We ran BEEF-vdW on rev-vdW-DF2 geometries on an ordered monolayer of the thiol C11H24S (R-SH → RS* + H*, R = undecyl, H* on a surface anion) on clean TiO₂ anatase (101) (2.58 molecules per nm², 1 per cell) (remark: this kind of calculation missed its lab check; such changes were mostly too negative; protons moved, so the layer isn't quite the equation's product) and found that its surface-dipole contribution to the work function change on coating (vacuum-level step, no band bending) is -1.31 eV.

We ran r2SCAN+rVV10 on H₂S on the bare Cu₂O(111) surface (coverage 0.81 per nm², intact) (remark: distant slab atoms move, so it may depend on the cell's size; the surface is metastable, as it has a lower form) and found that its Q_Bader(adsorbate), net is 0.16 e and its ΔE_vac on adsorption is -0.68 eV.

When an O atom (bonded to 2 In, 1 Ga and 1 Zn; 2.95 Å from the defect) at an O vacancy holding one H (charge +1; as H on metal; the missing O was bonded to 1 In, 1 Ga and 1 Zn; nearest metals Ga at 1.7 Å, Zn at 2.1 Å, In at 2.3 Å, Zn at 2.8 Å and Zn at 3.0 Å) in amorphous InGaZnO4 is calculated with LAK on r2SCAN geometries (remark: such values missed their lab check; a learned potential made the glass), the ¹⁷O quadrupole coupling constant (C_Q) is 3.22 MHz.

When the reaction Si2H6* → SiH3SiH2* + H* on Ru(0001) precovered with 11.8 Si per nm² (1.02 nm² cell) is calculated with rev-vdW-DF2 (remark: the layer has a lower arrangement that the search missed), the Si-H separation at the saddle point for the dissociating bond is 1.65 angstrom, the TS imaginary mode frequency with a frozen slab (absolute value) is 121 1/cm, the net Bader charge of the adsorbate at the transition state is -0.13 e and the ZPE correction to Ea,fwd is -0.06 eV.

We ran r2SCAN + transition-state theory with r2SCAN vibrations on an Cu adatom on the (100) surface of fcc Cu (ideal cut) (remark: this method missed its lab check) and found that its log10 D_defect (cm²/s) at 300 °C is -7.6, its log10 of the surface mass-transfer diffusivity δD in cm³/s at 100 °C is -27.1, its log10 of the surface mass-transfer diffusivity δD in cm³/s at 300 °C is -21.0 and its log10 of the surface mass-transfer diffusivity δD in cm³/s at 400 °C is -19.4.

We ran DD-r2SCAN on a vacancy of O in monoclinic ZrO2 (P21/c) (on the O site with 4 Zr neighbours at a mean 2.21 Å, net spin 1 μB at charge +1 and 0 μB at charge 0, in a metastable form at charge +1) (remark: the host also self-traps holes; such values missed their lab check) and found that its vertical photoluminescence energy for hole capture at charge 0 is 3.19 eV and its vertical photoionisation energy for hole release from charge state +1 is 5.00 eV.

We ran r2SCAN+rVV10 on the band of the antisymmetric C-H stretch of CH3 bonded to N (the lower in wavenumber of 2 such; 5 modes per cell) at the reacting site after the step O-H* + HfCp(NMe2)3 → O-Hf(C5H5)(NMe2)2* + HNMe2 on α-cristobalite SiO₂(101) surface with 4.9 single silanol groups per nm² (1.6 nm² cell) (remark: not checked against measurements; the product may have lower forms) and found that its surface-normal component of the infrared intensity per cell is 48 km/mol.

We ran HSE06 ΔSCF on r2SCAN+rVV10 geometries on a surface Hf atom (bonded to 5 O, and to 2 F of the adsorbate; 1.3 Å below the adsorbate-free surface's top heavy atom) beside reacted ClF3 (split into ClF (on O) and 2 × F (on Hf)) on bare monoclinic HfO2(-111) (coverage 0.76 per nm²) (remark: its lab check passed, but had no case like this; its calibration, in a metal, may not carry over; other products may be lower; less sure for a transition metal in a compound) and found that its Hf 4f7/2 binding energy (referenced to the vacuum level of the adsorbate-free surface, calibrated to one measured line) is 21.84 eV.

When the gas-phase dissociative ionization e⁻ + GaCl2(OPh) → GaCl2⁺ + OPh + 2 e⁻ is calculated with PBE0-D3(BJ)//ωB97X-D3(BJ) (remark: not checked against measurements), the 0 K thermochemical threshold energy is 10.93 eV.

When the reaction N-H* + PCl3 → N-PCl2* + HCl on amorphous Si₃N₄ surface with 4.3 NH₂ nm⁻² and 4.3 NH nm⁻² (1.16 nm² cell) is calculated with rev-vdW-DF2//r2SCAN+rVV10 (remark: r2SCAN+rVV10 missed its lab check on barriers; its edge-sharing tetrahedra may be unusually reactive; one patch of a glass that a learned potential made; the adsorbed molecule has a nearly broken bond; the slab has a lower form), the ETS − EIS, with the adsorbed state as initial state (IS) is 0.38 eV.

We ran HSE06 on an adatom of Au on free-standing monolayer h-BN (remark: such values missed their lab check) and found that its donor level (+/0) above Ev is 0.37 eV, its (+1/0) transition level referenced to vacuum is -6.20 eV, its acceptor level (0/−) above Ev is 3.67 eV and its (0/-1) transition level referenced to vacuum is -2.90 eV.

When the etch step (*Si)GeH2F + HCl(g) → *SiH + GeH2ClF(g) (HCl breaking the last Ge-Si back bond) on H-covered Si(111) with one adatom bound to each topmost Si (1.15 nm² cell) is calculated with r2SCAN+rVV10 (remark: not checked against measurements), the adsorption energy of the pre-reaction complex (negative if exothermic) is -0.32 eV, the reaction energy from separated reactants to separated products is -0.28 eV, the reaction energy before product desorption (relative to isolated reactants) is -0.46 eV and the desorption energy E_des of the volatile product is 0.18 eV.